Simulation summary

We ran DFT-LDA on rhenium substituting for copper (site 1 of 2) in enargite-type Cu3PSe4 (on 1 of 12 sublattice sites) and found that its theoretical ε(lowest unoccupied) − ε(highest occupied) is 0.000 eV. When the (010) surface of Sc2CuGa2 in C2/m (6.2 Å film) is calculated with r2SCAN meta-GGA, the surface formation energy is 1.71 J m⁻². We ran HSE06 hybrid DFT on the tetragonal VGe2 (100) surface in I4/mmm (6.5 Å thick layer) and found that its density of states within about 0.2 eV of the Fermi energy is 0.429 states/eV per atom. We ran r2SCAN meta-GGA on monoclinic La8Bi2As3PTe2 in C2/m and found that its mean nearest-neighbour (NN) distance of arsenic for a coordination number of 6 is 3.095 Å and its mean nearest-neighbour (NN) distance of phosphorus for a coordination number of 6 is 3.054 Å. We ran r2SCAN meta-GGA on orthorhombic W5MoAlNi in Pmm2 and found that its density of states within about 0.4 eV of the Fermi energy is 0.615 states/eV per atom, its G_VRH is 145.7 GPa, its Young's modulus (Voigt–Reuss–Hill average) is 371.8 GPa, its formation energy referenced to the P-4m2 phases of W5MoAl2 and W5MoNi2 is 1.435 meV per atom, its νH is 0.276 and its polycrystalline longitudinal sound velocity is 5.552 km/s. We ran HLE17 on the rhombohedral HfZr2N (11-20) surface in R-3m (9.6 Å thick layer) and found that its WF is 3.26 eV. We ran r²SCAN+D3(BJ) on Na2SrO2 in P-3m1 and found that its theoretical max. energy gap near EF is 3.496 eV and its theoretical ε(lowest unoccupied) − ε(highest occupied) is 3.496 eV. We ran SevenNet-l3i5 (machine-learned potential) on a neutral hydrogen interstitial in tetragonal Y2TaNbSi2 in P-4m2 (24-atom simulation cell, with respect to the elemental phases) and found that its formation enthalpy is -0.65 eV. When orthorhombic Ba2ZnBi2 in Cmc21 is calculated with r2SCAN meta-GGA, the theoretical lowest direct bandgap is 0.159 eV. We ran HISS on a (001)-cut slab of CaO2 (t ≈ 14 Å, outermost Ca atoms replaced with Ba) and found that its electron affinity χ is 0.39 eV. We ran DFT (PBEsol) on a neutral zirconium-site vacancy in monoclinic Hg3ZrS2Cl6 in P21/c (48-atom simulation cell, with respect to the elemental phases) (remark: doubtful: the cell, or its vacuum, may be too small for this result) and found that its formation enthalpy is 11.38 eV. When Ca substituting for Ba in BaLaZn4 in P6/mmm (11.1% Ca) is calculated with vdW-DF3-opt2, the density of states within about 0.4 eV of the Fermi energy is 0.778 states/eV per atom. When gold substituting for palladium (site 1 of 3) in monoclinic Ca6Pd5 in C2/m (on 1 of 15 sublattice sites) is calculated with SOGGA, the density of states within about 0.4 eV of the Fermi energy is 0.395 states/eV per atom. When the monoclinic BaTiS4 (001) surface in C2/c (11.1 Å thick layer) is calculated with HSE06 hybrid DFT, the electron affinity χ is 3.53 eV. We ran HSE06 hybrid DFT on the orthorhombic Pb4S3Se (100) surface in Pmmn (10.5 Å thick layer) and found that its electron affinity χ is 4.13 eV. When the monoclinic SrAgBiSe3 (010) surface in P21/m (6.3 Å thick layer) is calculated with DFT (PBEsol), the surface formation energy is 0.62 J m⁻².